Calculated properties

When neutral silver on the aluminum site (next to 4 Ag and 8 Al) in AgAl<sub>3</sub> (Cmmm) (32-atom host supercell) is calculated with revPBE+D3(BJ), the average DOS within approximately ±0.4 eV of the Fermi level is 0.357 states/eV per atom.
We ran PBEsol on a neutral missing sodium atom in Na<sub>2</sub>MnCoAs<sub>2</sub> (P-4m2) (24-atom host supercell) (remark: doubtful) and found that its average DOS within approximately ±0.4 eV of the Fermi level is 0.537 states/eV per atom, its spin polarization near the Fermi level is -4.93 %, its total magnetic moment per cell is 5.233 μ_B and its highest spin magnetic moment among all atomic sites is 2.245 μ_B.